{"compound": "Au(C2H3N3)(H2O)3³⁺ (aq)", "system": "square planar, singlet, ligand bound by 1 ring N, protonated at ring N; ligand, in any protonation state: 1,2,4-triazole", "method": "ωB97M-V/SMD//B3LYP-D4 with no outer waters", "Wiberg bond index (WBI) for Au–N(ligand ring)": 0.51, "lowest Au–H2O bond order (Wiberg)": 0.33, "highest WBI among the Au–H2O bonds": 0.42}
{"compound": "aqueous [Au(C3H4N2)(H2O)3]³⁺", "system": "square planar, singlet, ligand bound by 1 ring N, protonated at ring N; ligand, in any protonation state: pyrazole", "method": "ωB97M-V/SMD//B3LYP-D4 with no outer waters", "Wiberg bond index (WBI) for Au–N(ligand ring)": 0.53, "lowest Au–H2O bond order (Wiberg)": 0.33, "highest WBI among the Au–H2O bonds": 0.41}